Calculated properties

Q: What does r²SCAN give for the neutral N vacancy (V_N) (site 6 of 6) in Cr3NbTi2N6 (space group P3m1) (pure-element reservoirs, 48-atom supercell)?
A: The E_form is 2.23 eV.

Q: What does PBEsol give for a neutral Ar interstitial defect (Ar_i) in Cs2NaVI6 (space group P-3m1) (pure-element reservoirs, 30-atom supercell)?
A: The E_form is 0.61 eV.

Task: estimate the rSCAN result for neutral Ge on the Rh site (Ge_Rh) in SrRhIrGe2 (space group I-4m2) (pure-element reservoirs, 25-atom supercell) (remark: doubtful: it includes the strain energy of another functional's geometry).
Answer: E_form 2.81 eV

Task: estimate the HSE06 result for neutral Mg on the Cd site (Mg_Cd) (site 3 of 3) in Mg3Cd3S5Te (space group Cm) (pure-element reservoirs, 36-atom supercell) (remark: doubtful: it includes the strain energy of another functional's geometry).
Answer: E_form -1.55 eV

Task: estimate the HSE06 result for neutral As on the Cu site (As_Cu) in BaCuAsS4 (space group I-4) (pure-element reservoirs, 28-atom supercell) (remark: doubtful: it includes the strain energy of another functional's geometry).
Answer: E_form 2.40 eV

Task: estimate the PBEsol result for a neutral Au-on-Si antisite in LaAuSi (space group P63mc) (24-atom cell, from the pure elements).
Answer: E_form 0.63 eV

Q: What does HSE06 give for the neutral Zr vacancy (V_Zr) (8-fold site) in Zr10Ga3Sb3 (space group P-62m) (pure-element reservoirs, 32-atom supercell) (remark: doubtful: it includes the strain energy of another functional's geometry)?
A: The E_form is 2.40 eV.

Q: What does PBEsol give for neutral Al on the Ca site (Al_Ca) in Ca2MgAg3Al4 (space group P-4m2) (pure-element reservoirs, 30-atom supercell) (remark: doubtful: a reported test of magnetic order or of stability may not show what is said of it)?
A: The E_form is 1.24 eV.

Task: estimate the vdW-DF2 result for a neutral Sn self-interstitial (Sn_i) in Sn2Ge5C (space group Pm) (pure-element reservoirs, 32-atom supercell) (remark: doubtful: it includes the strain energy of another functional's geometry).
Answer: E_form 3.52 eV

Task: estimate the PET-OMat-S (machine-learned potential) result for neutral W on the Ge site (W_Ge) in WRuGe2 (space group Fm-3m) (pure-element reservoirs, 32-atom supercell).
Answer: E_form 0.02 eV

Q: What does PBEsol give for a neutral N interstitial defect (N_i) in MoCo8 (space group I4/mmm) (27-atom simulation cell, Co-rich chemical potentials)?
A: The E_form is -0.27 eV.

Q: What does r²SCAN give for the neutral Pd vacancy (V_Pd) (site 1 of 2) in CrPtPd6 (space group P4/mmm) (pure-element reservoirs, 32-atom supercell)?
A: The E_form is 1.33 eV.

Q: What does TPSS give for the neutral Ga vacancy (V_Ga) in Mg6CuGa2 (space group P-62m) (pure-element reservoirs, 27-atom supercell) (remark: doubtful: it includes the strain energy of another functional's geometry)?
A: The E_form is 0.97 eV.

Task: estimate the HSE06 result for a neutral Ti vacancy (next to 2 C and 4 O) in Ti4CO5 (space group P-1) (30-atom cell, from the pure elements) (remark: doubtful: it includes the strain energy of another functional's geometry).
Answer: E_form 3.81 eV

Task: estimate the r²SCAN result for the neutral Hf vacancy (V_Hf) in SrHfZr2N4 (space group R3m) (pure-element reservoirs, 32-atom supercell).
Answer: E_form 4.82 eV

Task: estimate the PBEsol result for the neutral N vacancy (V_N) (next to 2 Hf and 4 Ti) in HfTi3C2N2 (space group Pmmm) (pure-element reservoirs, 32-atom supercell).
Answer: E_form 2.95 eV